Calculated properties

Calculations on Nb3Cu2 (space group I4/mmm) with r2SCAN meta-GGA yield a density of electronic states g(E) within roughly 0.2 eV on either side of the Fermi level of 0.604 states/eV per atom.
Calculations on a (112̄0)-oriented Cd₅S₃Te₂ surface (space group R3m) (8.6 Å thick film) with HSE06 hybrid DFT yield a calculated energy band gap of 2.2 eV. In experiments on CdS0.6Te0.4 (alloy), the optical gap is 1.54 eV (film, direct allowed transition, Tauc plot).
Calculations on CsLiFeS₂ (space group Cmme) with HSE06 hybrid DFT yield a calculated max. energy gap near E_F of 1.889 eV, a calculated energy gap between occupied and unoccupied states of 1.889 eV and a largest atomic spin magnetic moment of 3.526 μB.
Calculations on a 2D sheet of HfZr₄Se₁₀ (space group C2/m) (2 monolayers) with HSE06+D3 yield a conduction band minimum below the vacuum level of 5.0 eV.
Calculations on a (110)-oriented AgCu₃ surface (space group P4/mmm) (5.7 Å thick film) with HSE12 (remark: doubtful: it includes the strain energy of another functional's geometry) yield a γ_surf of 1.2 J m-2.
With r2SCAN meta-GGA, we obtain for Au₅Ag (space group Cmmm) a density of electronic states g(E) within roughly 0.2 eV on either side of the Fermi level of 0.276 states/eV per atom.
Calculations on a (100)-oriented SrCo₂Ga₂ surface (space group P4/nmm) (10.4 Å thick film) with GGA-PBEsol yield an average nearest-neighbor distance of 2.448 Å, a slab thickness between the outermost nuclei of 9.190 Å and a shortest interatomic distance of 2.245 Å.
Calculations on a (100)-oriented Pd₇InSb₂ surface (space group I4/mmm) (4.0 Å thick film) with GGA-PBEsol yield a density of electronic states g(E) within roughly 0.2 eV on either side of the Fermi level of 0.597 states/eV per atom.
Calculations on the (010) surface of Mg2Au3Cu (space group Cmmm) (6.7 Å film) with WC (remark: doubtful: it includes the strain energy of another functional's geometry) yield a γ_surf of 1.3 J m-2.
Calculations on Zn substituting for In in Ti2In (space group I4/mmm) (1 in 9) with HSEsol yield a density of electronic states g(E) within roughly 0.4 eV on either side of the Fermi level of 0.568 states/eV per atom.
Calculations on Sr3CaO4 (space group Pm-3m) with HSE12 yield a m_h* (harmonic average over directions) of 0.871 m_e.
Calculations on PdPtF₈ (space group Imm2) with HSEsol (remark: doubtful: the cell and its end members may not have kept one structure) yield a ΔH_mix relative to PdF₄ (I41md) and PtF₄ (I41md) of -3.143 meV/atom.
Calculations on SnZrO₃ (space group R3̄) with rVV10 yield a ΔE_f of -2.7 eV per atom.
Calculations on an aluminum dopant on an indium site (Al_In) in MAX-phase Zr₂InN (site fraction 1/8) with r2SCAN meta-GGA yield a substitution energy E_sub of 0.2 eV.
With DFT-LDA, we obtain for HfTiN (space group P3m1) a density of electronic states g(E) within roughly 0.4 eV on either side of the Fermi level of 0.802 states/eV per atom.
Calculations on the (10-10) surface of AuCuSn2 (space group P-3m1) (3.7 Å film) with HSE06 hybrid DFT yield a vacuum work function of 4.4 eV.
Calculations on SrIr₂GaSn (space group P4/nmm) with r²SCAN+SOC yield a density of electronic states g(E) within roughly 0.4 eV on either side of the Fermi level of 0.433 states/eV per atom.
With GGA-PBEsol, we obtain for the (001) surface of W2Mo (space group Cmcm) (4.5 Å film) a γ_surf of 3.3 J m-2.
With HISS, we obtain for a 2D sheet of W₂S₃Te (space group P2/m) (2 monolayers) a conduction band minimum below the vacuum level of 4.4 eV.
Calculations on NbCrPt₁₄ (space group P1̄) with MACE-MPA-0 (machine-learned potential) yield an atomic volume of 16 Å^3/atom.
Calculations on a (010)-oriented Na₅InO₄ surface (space group Pmmn) (11.4 Å thick film) with r²SCAN+rVV10 yield a conduction band minimum below the vacuum level of 2.0 eV.
Calculations on Sn substituting for Nb (site 2 of 2) in Ta2Nb3VN6 (space group P-6m2) (1 in 12) with r2SCAN meta-GGA yield a substitution energy E_sub of 5.7 eV.
With r2SCAN meta-GGA, we obtain for a (001)-oriented K₂SbBr₅ surface (space group C2) (15.7 Å thick film) a γ_surf of 0.1 J m-2.
Calculations on a (112̄0)-oriented LiAgC₂ surface (space group P6̄m2) (3.8 Å thick film) with optB88-vdW yield a conduction band minimum below the vacuum level of 3.7 eV.
Calculations on InGa₄NAs₄ (space group R3m) with OFR2 yield a calculated energy band gap of 0.0 eV.
With GGA-PBEsol, we obtain for an iron dopant on an arsenic site (Fe_As) in famatinite-type Cu₃AsSe₄ (site fraction 1/4) a substitution energy E_sub of -0.2 eV.
Calculations on the (010) surface of La3Co2Ni4 (space group C2/m) (5.9 Å film) with r2SCAN meta-GGA yield a vacuum work function of 3.2 eV.
With HISS, we obtain for a neutral gold monovacancy (V_Au) in ScAu₄ (space group C2/m) (supercell size: 30 atoms) (remark: doubtful: the average over energy may be far from the value at the Fermi level itself, and can even change the other way) a density of electronic states g(E) within roughly 0.4 eV on either side of the Fermi level of 0.256 states/eV per atom.
With mBEEF, we obtain for a neutral zirconium-on-hafnium antisite (Zr_Hf) (site 1 of 2) in Hf₂Zr₂TiSe₁₀ (space group P3m1) (45-atom supercell, elemental reference states) (remark: doubtful: it includes the strain energy of another functional's geometry) a formation energy of -0.1 eV.
With r2SCAN meta-GGA, we obtain for a neutral scandium-on-gold antisite (Sc_Au) in YScAuAg (space group F4̄3m) (32-atom supercell, elemental reference states) a formation energy of 2.4 eV.
With HISS, we obtain for a (100)-oriented MnPdNiGa surface (space group I4̄m2) (5.7 Å thick film) a density of electronic states g(E) within roughly 0.2 eV on either side of the Fermi level of 0.337 states/eV per atom, a spin polarization around the Fermi energy of -1.56 % and a largest atomic spin magnetic moment of 4.603 μB.
With HSE12s, we obtain for a (100)-oriented YZrGe surface (space group P4/nmm) (16.5 Å thick film) a vacuum work function of 3.6 eV.